Computed values

With ωB97M-V/SMD//B3LYP-D4 with no outer waters, we obtain for [Ce(C6H6O7)(H2O)6]⁺(aq) (capped square antiprismatic, doublet, ligand bound by 1 alcohol OH and 2 carboxyl O, protonated at carboxyl O and coordinated alcohol O; ligand, in any protonation state: citrate) a lowest cerium–carboxyl oxygen Wiberg bond order of 0.43, a max WBI(Ce–O_carboxyl) of 0.46, a Ce–ligand alcohol OH Wiberg bond index of 0.26, a lowest Wiberg index between cerium and an aqua ligand of 0.25 and a WBI_max(Ce–OH₂) of 0.28.